Within r2SCAN ΔSCF on r2SCAN+rVV10 geometries, a surface Ir atom (bonded to 9 Ir, and to N of the adsorbate; 1.2 Å below the adsorbate-free surface's top heavy atom) beside intact adsorbed MeNH2 on 0.25 ML O(fcc)/Ir(111)-(2×2) (surface coverage 0.98 nm⁻²) (remark: its lab check passed, but had no case like this) is found to have a BE(Ir 4f7/2) relative to the Fermi edge with single-line experimental calibration of 60.55 eV, an Ir 4f7/2 binding energy shift relative to the substrate peak of -0.26 eV, an Ir 4f7/2 initial-state shift vs. the substrate line of -0.38 eV and an Ir 4f7/2 core-level shift from the substrate line (final-state part only) of 0.12 eV.